## Zr2PdSi2 (space group P4/mbm)
LDA results
D(E) averaged from about 0.2 eV below to about 0.2 eV above E_F: 0.415 states/eV per atom

## strontium thiogallate (space group I422, No. 97)
rev-vdW-DF2 results
m_e*: 0.41 m0

## intermetallic TiPd2Zn3 (space group P4mm, No. 99)
rVV10 results
computed bandgap energy: 0.00 eV

## Hf2CuAs4 (space group P-4m2)
HSE06 results
computed bandgap energy: 0.00 eV